TaTiC (space group Imma, orthorhombic) by DFT (r2SCAN) → rigidity modulus 70 GPa, E-modulus 188 GPa